DFT results

## 4H-SiC (space group P63mc), Ge on C's site, 4H polytype, hexagonal (h) C site, neutral, averaged over directions
HSE06 (partly with r2SCAN force constants) + T-matrix and Boltzmann transport results
remark: the same calculation in r2SCAN missed its lab check
defect density threshold for 10% suppression of κph at room temperature: 2e+18 cm⁻³
defect density threshold for 50% suppression of κph at room temperature: 5.2e+19 cm⁻³